Computed values

NbCo2Al [P4/mmm]; GGA-PBEsol; unit cell dimension a: 2.767 angstrom; c-axis lattice parameter: 6.507 angstrom; calculated density: 7.927 g/cm3; mean nearest-neighbor separation: 2.497 angstrom